Computed values

bare NiAl(110) versus amorphous SiO2 with 4.1 OH per nm², initial uptake of tricarbonyl(trimethylenemethane)ruthenium with no inhibitor, at 10 Pa precursor | transition-state theory on rev-vdW-DF2//r2SCAN+rVV10 (no better than guessing on published processes) (remark: this method missed its lab check on sticking probabilities; first steps on ideal surfaces, not a film's selectivity; one patch of a glass that a learned potential made; the limits are for a further step that takes 1 s or no time; the reference surface relaxed to a lower form; the slab has a lower form; this approach missed its lab check on selectivity; uptake on NiAl(110) may be too high) | lower bound on log₁₀(r_NiAl(110)/r_SiO2) at 250 °C 6.9 | lower bound on log₁₀(r_NiAl(110)/r_SiO2) at 350 °C 5.7 | upper-bound log10 uptake-rate ratio NiAl(110)/SiO2 at 250 °C 10.3 | upper-bound log10 uptake-rate ratio NiAl(110)/SiO2 at 350 °C 11.5